DFT results

| formula | system | theory | remark | energy of the pair of substitutional Zr and a vacancy on Rh sites above the most stable state of Zr there [eV] |
|---|---|---|---|---|
| Zr atom migration along the coincidence-matched Rh(111)/TiN(111) heterointerface with Ti-terminated TiN | matched at 16:13 surface cells, rotated by 13.9°, TiN strained by -0.4% and -0.4% | RPBE | the same calculation in r2SCAN missed its lab check; an idealized interface; metastable, as the host can rebuild around the defect | 1.20 |